Simulation summary

| crystal | symmetry | case | method | valence band maximum below the vacuum level [eV] |
|---|---|---|---|---|
| vacancy-ordered double perovskite Cs2PtCl6 | Fm-3m | (110) surface, ending in 2 Cl over Cs2PtCl2, from the bulk band edges | r²SCAN+rVV10 | 7.32 |
| Ba2SnTe2Se2 | #11 | (0 0 1) slab, terminated by Ba over Te, from the bulk band edges | hybrid DFT (HSE06) | 3.88 |